{"compound": "Pt2Co5NiGe4", "space_group": "Fmm2, no. 42", "method": "DFT-r2SCAN", "remark": "doubtful", "energy of formation [eV/atom]": -0.1}
{"compound": "Zn3MoN4", "space_group": "I-42m", "method": "DFT (LDA)", "energy of formation [eV/atom]": -0.6}
{"compound": "GaPO4", "space_group": "I-4, no. 82", "method": "SevenNet-0 (machine-learned potential)", "energy of formation [eV/atom]": -2.2, "experimental value": "GaPO4 (trigonal, P3121): formation enthalpy = -1413 kJ/mol"}
{"compound": "V2NbMoSi4", "space_group": "Pmm2, no. 25", "method": "TPSS", "energy of formation [eV/atom]": -0.3}
{"compound": "V2CGa", "space_group": "R-3m, no. 166", "method": "DFT-HSE06", "energy of formation [eV/atom]": -0.6}
{"compound": "Cs2AgAuTe2", "space_group": "P-6m2, no. 187", "method": "DFT (LDA)", "remark": "doubtful: it includes the strain energy of another functional's geometry", "energy of formation [eV/atom]": -0.6}
{"compound": "ZnHg3S2Se2", "space_group": "C2", "method": "DFT-HSE06", "energy of formation [eV/atom]": -0.4}
{"compound": "CsMgAgSe2", "space_group": "Cmme, no. 67", "method": "SevenNet-0 (machine-learned potential)", "energy of formation [eV/atom]": -1.0}
{"compound": "Nb2TaMo", "space_group": "C2/m, no. 12", "method": "DFT-HSE06", "energy of formation [eV/atom]": 0.0}
{"compound": "Zr3NiN", "space_group": "Cmcm, no. 63", "method": "optPBE-vdW", "energy of formation [eV/atom]": -1.0}
{"compound": "Mg3Cu3Ge", "space_group": "R-3m, no. 166", "method": "PET-MAD-S 1.6 (machine-learned potential)", "energy of formation [eV/atom]": 0.0}
{"compound": "Mn2InB2", "space_group": "Cmmm, no. 65", "method": "BEEF-vdW", "energy of formation [eV/atom]": -0.1}
{"compound": "Al5P2Sb3", "space_group": "R3m, no. 160", "method": "DFT-PBEsol", "energy of formation [eV/atom]": -0.2}
{"compound": "Pt3Se6S2", "space_group": "P1, no. 1", "method": "DFT-PBEsol", "energy of formation [eV/atom]": -0.2}
{"compound": "HfTa2C2", "space_group": "Immm, no. 71", "method": "RPA@r²SCAN", "energy of formation [eV/atom]": -0.8}
{"compound": "Zn7Se6Te", "space_group": "Imm2, no. 44", "method": "r²SCAN+D3(BJ)-ATM", "energy of formation [eV/atom]": -0.8}
{"compound": "Ta2V2WMn", "space_group": "P4mm, no. 99", "method": "DFT-PBEsol", "energy of formation [eV/atom]": -0.1}
{"compound": "La3CuN3", "space_group": "P4/mmm, no. 123", "method": "BEEF-vdW", "energy of formation [eV/atom]": -1.1}
{"compound": "In2SnSi3O11", "space_group": "P1, no. 1", "method": "r²SCAN+rVV10", "energy of formation [eV/atom]": -2.3}
{"compound": "CaNb2Ru3", "space_group": "P4/mmm, no. 123", "method": "rev-vdW-DF2", "energy of formation [eV/atom]": -0.2}
{"compound": "Ti2Pt2Cu2InAl", "space_group": "P-4m2, no. 115", "method": "PET-OMat-S (machine-learned potential)", "energy of formation [eV/atom]": -0.6}
{"compound": "Zr4WCr", "space_group": "P4/mmm, no. 123", "method": "DFT-r2SCAN", "energy of formation [eV/atom]": 0.2}
{"compound": "CaPt3P", "space_group": "P4mm, no. 99", "method": "DFT (LDA)", "energy of formation [eV/atom]": -0.9}
{"compound": "GaY2ScN4", "space_group": "Cm", "method": "r²SCAN+rVV10", "energy of formation [eV/atom]": -1.5}
{"compound": "InFeB2O6", "space_group": "R-3, no. 148", "method": "DFT-HSE06", "remark": "not the ground state", "energy of formation [eV/atom]": -2.1}
{"compound": "SrHfO3", "space_group": "C2/m", "method": "r²SCAN+D3(BJ)-ATM", "energy of formation [eV/atom]": -3.6, "experimental value": "SrHfO3 (monoclinic): formation enthalpy = -1783.6 kJ/mol (298 K)"}
{"compound": "Ta4Mo3Pt", "space_group": "Pmmm", "method": "MACE-MPA-0 (machine-learned potential)", "energy of formation [eV/atom]": -0.3}
{"compound": "NiAg7", "space_group": "Fm-3m", "method": "SevenNet-l3i5 (machine-learned potential)", "energy of formation [eV/atom]": 0.1}
{"compound": "Al2PBi", "space_group": "I-42d, no. 122", "method": "r²SCAN+D3(BJ)", "remark": "doubtful: it includes the strain energy of another functional's geometry", "energy of formation [eV/atom]": -0.3}
{"compound": "Ca8Pd3Au", "space_group": "P422", "method": "DFT-HSE06", "energy of formation [eV/atom]": -0.6}
{"compound": "Cr2MoCo", "space_group": "Fm-3m, no. 225", "method": "SCAN+rVV10", "remark": "doubtful: it includes the strain energy of another functional's geometry", "energy of formation [eV/atom]": 0.3}
{"compound": "Nb3GaC2", "space_group": "P63/mmc, no. 194", "method": "DFT-PBEsol", "remark": "doubtful: two programs disagree under PBEsol", "energy of formation [eV/atom]": -0.7}